Computed values

BEEF-vdW gives the (10-10) surface of Zr3NiCu2Al3 (space group P-62m) (11.2 Å film) (remark: doubtful: it includes the strain energy of another functional's geometry) a surface energy of 2.03 J/m².

MACE-MPA-0 (machine-learned potential) gives Hf2TiSiGe (space group Cm) a transverse speed of sound in a polycrystal of 2.718 km/s and an elastic Debye temperature of 345.9 K.

hybrid DFT (HSE06) predicts that a neutral Zr monovacancy (V_Zr) in Zr2Ir3In2 (space group R-3m) (vs. pure elements, 28 atoms/cell) (remark: doubtful: it includes the strain energy of another functional's geometry) has a formation energy of 4.82 eV.

AM05 gives MgGaAlS3Se (space group Cm) a computed band gap of 2.25 eV.

r2SCAN+SOC predicts that substitutional Al on the Si site (Al_Si) (next to 2 Nb, 9 Si and 3 W) in Nb2WSi6 (space group C222) (4.17% Al substitution) has a density of states within about 0.4 eV of the Fermi level of 0.294 states/eV per atom.

DFT (LDA) predicts that the Ba4CaF10 (100) surface (space group I4/m) (9.5 Å slab) has an ionization potential of 5.13 eV.

DFT (r2SCAN) gives a neutral Ni-on-Fe antisite in FeRhNi2 (space group I4/mmm) (36-atom cell) a density of states within about 0.4 eV of the Fermi level of 0.658 states/eV per atom, a spin polarisation near the Fermi level of -48.30 %, a net spin moment of the cell of 47.79 μB and a largest spin moment on one atom of 3.250 μB.

PBEsol+D3(BJ) predicts that the Mg2HgZnS4 (11-20) surface (space group P3m1) (4.0 Å slab) (remark: doubtful: it includes the strain energy of another functional's geometry) has a surface energy of 0.60 J/m².